{"compound": "MgGa6Al intermetallic", "space_group": "No. 123", "method": "r2SCAN+SOC", "average DOS within approximately ±0.4 eV of the Fermi level [states/eV per atom]": 0.347}
{"compound": "palladium titanium germanide PdTi2Ge2", "space_group": "No. 127", "method": "r2SCAN+rVV10", "average DOS within approximately ±0.4 eV of the Fermi level [states/eV per atom]": 0.633}
{"compound": "Sr2IrPtSn4 intermetallic", "space_group": "No. 38", "method": "BLYP", "average DOS within approximately ±0.4 eV of the Fermi level [states/eV per atom]": 0.458}
{"compound": "Ta6AlGe", "space_group": "Pm-3", "system": "Sb substituting for Ge, 1 in 4", "method": "LDA", "average DOS within approximately ±0.4 eV of the Fermi level [states/eV per atom]": 1.052}
{"compound": "Ti6Ir7Al16 intermetallic", "space_group": "No. 225", "system": "substitutional Cd on the Al site (CdAl) (13-fold site), site fraction 1/16", "method": "HSE12", "remark": "doubtful", "average DOS within approximately ±0.4 eV of the Fermi level [states/eV per atom]": 0.412}
{"compound": "Zr8Al4CN3", "space_group": "P-3m1", "system": "F substituting for N (site 2 of 2), 1 in 9", "method": "HSE06", "average DOS within approximately ±0.4 eV of the Fermi level [states/eV per atom]": 0.328}
{"compound": "Ba2AuIn3Al4 intermetallic", "space_group": "No. 115", "system": "neutral N interstitial (N_i), calculated in a cell of 30 atoms", "method": "GAM", "average DOS within approximately ±0.4 eV of the Fermi level [states/eV per atom]": 0.361}
{"compound": "Ni3CuAl2 intermetallic", "space_group": "No. 123", "system": "neutral Ni-on-Cu antisite (NiCu), calculated in a cell of 24 atoms", "method": "LAK", "remark": "doubtful: the average over energy may be far from the value at the Fermi level itself, and can even change the other way", "average DOS within approximately ±0.4 eV of the Fermi level [states/eV per atom]": 0.550}
{"compound": "W3VS7Te", "space_group": "No. 1", "system": "substitutional Ta on the W site (Ta_W) (next to 6 S), site fraction 1/6", "method": "rVV10", "remark": "doubtful: it relaxed to a cell whose proportions differ from the given one's by over 8%", "average DOS within approximately ±0.4 eV of the Fermi level [states/eV per atom]": 0.448}
{"compound": "Cd2SnSiAs4", "space_group": "I-42m", "system": "neutral Si vacancy, 32-atom cell", "method": "PBEsol", "average DOS within approximately ±0.4 eV of the Fermi level [states/eV per atom]": 0.347}
{"compound": "orthorhombic MnAl6", "system": "substitutional In on the Mn site (InMn), site fraction 1/4", "method": "r2SCAN", "average DOS within approximately ±0.4 eV of the Fermi level [states/eV per atom]": 0.380}
{"compound": "RuRhCo intermetallic", "space_group": "No. 156", "method": "HSE06", "remark": "doubtful: the cells may be in different spin or electronic states, so their differences needn't come from the stated change", "average DOS within approximately ±0.4 eV of the Fermi level [states/eV per atom]": 0.729, "spin polarisation in the vicinity of the Fermi level [%]": -10.09}
{"compound": "TbTl3", "space_group": "Pm-3m", "method": "LDA", "remark": "not the ground state", "average DOS within approximately ±0.4 eV of the Fermi level [states/eV per atom]": 2.429, "spin polarisation in the vicinity of the Fermi level [%]": -80.49, "maximum local spin moment [μ_B]": 5.755}
{"compound": "pentaniobium trisilicide", "space_group": "No. 69", "system": "substitutional W on the Nb site (WNb) (4-fold site), site fraction 1/20", "method": "PBEsol", "average DOS within approximately ±0.4 eV of the Fermi level [states/eV per atom]": 0.463}
{"compound": "La3YAu4Ge4", "space_group": "C2/m", "method": "PBEsol", "average DOS within approximately ±0.4 eV of the Fermi level [states/eV per atom]": 0.481, "energy relative to the composition-weighted average of LaAuGe and YAuGe in their P63/mmc forms [meV per atom]": 2.188}
{"compound": "Y4CN", "space_group": "Imma", "method": "r2SCAN+rVV10+SOC", "average DOS within approximately ±0.4 eV of the Fermi level [states/eV per atom]": 0.722}
{"compound": "AgCuGa4 intermetallic", "space_group": "No. 123", "system": "substitutional Pb on the Ag site (PbAg), site fraction 1/4", "method": "LDA", "average DOS within approximately ±0.4 eV of the Fermi level [states/eV per atom]": 0.297}
{"compound": "MoPd12 intermetallic", "space_group": "No. 204", "system": "neutral Mo-on-Pd antisite (MoPd), calculated in a cell of 26 atoms", "method": "HSE06", "average DOS within approximately ±0.4 eV of the Fermi level [states/eV per atom]": 0.602}
{"compound": "orthorhombic platinum silicide", "space_group": "No. 62", "system": "substitutional Be on the Pt site (BePt), site fraction 1/16", "method": "HSE06", "average DOS within approximately ±0.4 eV of the Fermi level [states/eV per atom]": 0.191}
{"compound": "zirconium molybdenum silicide ZrMoSi", "space_group": "No. 62", "system": "substitutional W on the Mo site (WMo), 25% W-doped", "method": "vdW-DF", "average DOS within approximately ±0.4 eV of the Fermi level [states/eV per atom]": 0.468}
{"compound": "titanium cobalt silicide TiCoSi", "space_group": "No. 189", "system": "substitutional Ag on the Si site (AgSi) (next to 3 Co and 6 Ti), site fraction 1/9", "method": "SOGGA11", "remark": "doubtful: the average over energy may be far from the value at the Fermi level itself, and can even change the other way", "average DOS within approximately ±0.4 eV of the Fermi level [states/eV per atom]": 0.762}
{"compound": "Mg12RhIn3", "space_group": "P4/mmm", "method": "PBEsol", "average DOS within approximately ±0.4 eV of the Fermi level [states/eV per atom]": 0.437}
{"compound": "hafnium titanium niobium nitride HfTi2NbN4", "space_group": "No. 99", "method": "PBEsol", "average DOS within approximately ±0.4 eV of the Fermi level [states/eV per atom]": 0.404}
{"compound": "TiRhPdGa", "space_group": "I-4m2", "system": "Sn substituting for Ga, 1 in 8", "method": "HSE06", "average DOS within approximately ±0.4 eV of the Fermi level [states/eV per atom]": 0.404}